Formula & Space group & Method & Result \\
\hline
AlAuZr & P$\bar{6}$2m & DFT-r2SCAN & imaginary part of the interband dielectric function at 0.5 eV 39; imaginary part of the interband dielectric function at 0.75 eV 33; imaginary part of the interband dielectric function at 1 eV 32; imaginary part of the interband dielectric function at 1.25 eV 40; imaginary part of the interband dielectric function at 1.5 eV 26; imaginary part of the interband dielectric function at 2 eV 23 \\
BaGa$_{4}$Ni$_{6}$ & P$\bar{6}$m2 & DFT-r2SCAN & imaginary part of the interband dielectric function at 3 eV 11; imaginary part of the interband dielectric function at 5 eV 6.8 \\
Mo$_{2}$NbW$_{3}$ & Imma & DFT-r2SCAN & imaginary part of the interband dielectric function at 0.5 eV 24; imaginary part of the interband dielectric function at 0.75 eV 20; imaginary part of the interband dielectric function at 1 eV 28; imaginary part of the interband dielectric function at 1.25 eV 33; imaginary part of the interband dielectric function at 1.5 eV 32; imaginary part of the interband dielectric function at 2 eV 25 \\
ErNiGe2 & Cmcm & DFT-r2SCAN & imaginary part of the interband dielectric function at 0.5 eV 46; imaginary part of the interband dielectric function at 0.75 eV 35; imaginary part of the interband dielectric function at 1 eV 24; imaginary part of the interband dielectric function at 1.25 eV 21; imaginary part of the interband dielectric function at 1.5 eV 18; imaginary part of the interband dielectric function at 2 eV 16 \\